hexagonal Zr2S [P63/mmc, No. 194] was studied in r²SCAN (remark: the crystal is unstable), where its energy released on reaction with solid magnesium equals 0.08 eV per Mg atom.
SrGaGe [P63/mmc] was studied in r²SCAN, where its energy released on reaction with solid magnesium equals 0.40 eV per Mg atom and its mass of Mg taken up in step 1 relative to initial sample mass equals 7.0 %.
Within r²SCAN, LaRu2Ge2 [I4/mmm] is found to have an energy released on reaction with solid magnesium of 0.06 eV per Mg atom and a mass of Mg taken up in step 1 relative to initial sample mass of 26.2 %.
orthorhombic LaNi2Al5 [Immm, No. 71] was studied in r²SCAN, where its energy released on reaction with solid magnesium equals 0.00 eV per Mg atom and its mass of Mg taken up in step 1 relative to initial sample mass equals 0.0 %.
orthorhombic Ti5Si2Sb2 [Cmce, No. 64] was studied in r²SCAN+rVV10, where its energy released on reaction with solid magnesium equals 0.45 eV per Mg atom and its mass of Mg taken up in step 1 relative to initial sample mass equals 4.5 %.
cubic perovskite barium plutonate was studied in r²SCAN (remark: the crystal is unstable), where its energy released on reaction with solid magnesium equals 1.84 eV per Mg atom.
chalcopyrite Ga2SbAs was studied in r²SCAN+rVV10 (remark: the crystal is unstable), where its energy released on reaction with solid magnesium equals 0.76 eV per Mg atom.
tetragonal YCoC [P42/mmc, No. 131] (species: Mg, start: crystal) was studied in r²SCAN, where its energy released on reaction with solid magnesium equals 0.00 eV per Mg atom and its mass of Mg taken up in step 1 relative to initial sample mass equals 0.0 %.
orthorhombic URhSi2 [Pnma, No. 62] was studied in r²SCAN, where its energy released on reaction with solid magnesium equals 0.02 eV per Mg atom and its mass of Mg taken up in step 1 relative to initial sample mass equals 6.1 %.
Within r²SCAN, tetragonal TiNi6Cu [P4/mmm, No. 123] (remark: the crystal is unstable) is found to have an energy released on reaction with solid magnesium of 0.73 eV per Mg atom.
Within r²SCAN, tetragonal La8RhGe5 [I-4, No. 82] (remark: the crystal is unstable) is found to have an energy released on reaction with solid magnesium of 0.95 eV per Mg atom.
Within r²SCAN, DyCu2Al5 [Immm] (remark: the crystal is unstable) is found to have an energy released on reaction with solid magnesium of 0.40 eV per Mg atom.